First-principles data

## Au3CdSn (P3m1)
revPBE results
density of states within about 0.4 eV of the Fermi energy: 0.311 states/eV per atom

## NbW3Se2S2Te4 (Pm), I incorporated on the Te sublattice (site 2 of 4), 25% I-doped
PBE+D3(BJ) results
remark: doubtful: the average over energy may be far from the value at the Fermi level itself, and can even change the other way
density of states within about 0.4 eV of the Fermi energy: 0.419 states/eV per atom

## Ta3Nb3C2N4 (Cm), Si incorporated on the C sublattice (next to 4 Nb and 2 Ta), 16.7% Si-doped
AM05 results
density of states within about 0.4 eV of the Fermi energy: 0.358 states/eV per atom

## WSiC2 (P3m1), Al incorporated on the Si sublattice (site 2 of 2), 1 out of 8
PBE results
density of states within about 0.4 eV of the Fermi energy: 0.356 states/eV per atom

## SrAl4 (I4/mmm), neutral Sr vacancy, 25-atom cell
PBEsol results
density of states within about 0.4 eV of the Fermi energy: 0.285 states/eV per atom

## ordered LaGe0.5Si0.5 (Amm2), neutral La vacancy defect (15-fold site), 32-atom supercell
PBE results
density of states within about 0.4 eV of the Fermi energy: 0.800 states/eV per atom

## Co2NiSi6 (C2/m), Cu substituting for Ni, 1 in 4
PBE results
density of states within about 0.4 eV of the Fermi energy: 0.230 states/eV per atom

## HfZr2Ti2N5 (Cm)
PBE results
density of states within about 0.4 eV of the Fermi energy: 0.373 states/eV per atom